Calculated properties

Crystal & Case & Functional & Combined IAO charge of all outer-sphere H2O molecules [e] \\
\hline
aqueous species In(C₆H₅N₃)₂(H₂O)₄³⁺ & octahedral, singlet, ligand bound by 2 ring N, protonated at ring N ×2; ligand, in any protonation state: benzotriazole & ωB97M-V/SMD//B3LYP-D4 with 12 explicit outer waters & 0.79 \\
aqueous [Co(C10H13N2O8)(H2O)]⁻ & octahedral, quartet, ligand bound by 2 amine N and 3 carboxyl O, protonated at carboxyl O; ligand, in any protonation state: ethylenediaminetetraacetate & ωB97M-V/SMD//B3LYP-D4 with 12 explicit outer waters & -0.39 \\
[Pt(C₃H₃O₄)(H₂O)₃]+ in water & square planar, singlet, ligand bound by 1 carboxyl O, protonated at carboxyl O; ligand, in any protonation state: malonate & ωB97M-V/SMD//B3LYP-D4 with 12 explicit outer waters & 0.52 \\
[Ru(C₄H₃O₆)(OH)(H₂O)₂] in aqueous solution & octahedral, triplet, ligand bound by 1 alcohol O and 2 carboxyl O, protonated at alcohol O; ligand, in any protonation state: L-tartrate & ωB97M-V/SMD//B3LYP-D4 with 12 explicit outer waters & 0.18 \\
[Ti(C₂O₄)₂(H₂O)₃] in aqueous solution & pentagonal bipyramidal, singlet, ligand bound by 4 carboxyl O; ligand, in any protonation state: oxalate & ωB97M-V/SMD//B3LYP-D4 with 12 explicit outer waters & 0.32 \\
[As(H₂SiO₄)(OH)₂]⁻ anion in water & trigonal pyramidal, singlet, ligand bound by 1 O, protonated at O ×2; ligand, in any protonation state: silicate & ωB97M-V/SMD//B3LYP-D4 with 12 explicit outer waters & -0.25 \\
[Sn(C₃H₂O₄)(OH)]⁻ anion in water & trigonal pyramidal, singlet, ligand bound by 2 carboxyl O; ligand, in any protonation state: malonate & ωB97M-V/SMD//B3LYP-D4 with 12 explicit outer waters & -0.38 \\
[Te(C₂HO₄)(OH)₃(H₂O)₂] in aqueous solution & octahedral, singlet, ligand bound by 1 carboxyl O, protonated at carboxyl O; ligand, in any protonation state: oxalate & ωB97M-V/SMD//B3LYP-D4 with 12 explicit outer waters & 0.15 \\